Calculated properties

Formula & Symmetry & Method & Electron spin polarization in an energy window around E$_{F}$ [%] & Largest local spin magnetic moment μ$_{spin}$ [μ_B] & ν$_{VRH}$ & Longitudinal sound speed in the polycrystalline material [km s⁻¹] & Aggregate shear-wave velocity V$_{S}$ [km s⁻¹] & Elastic Debye temperature θ$_{D}$ [K] \\
\hline
Ti$_{3}$VN$_{4}$ & Pm-3m & r2SCAN & 23.74 & 1.613 & 0.233 & 9.790 & 5.779 & 902.4 \\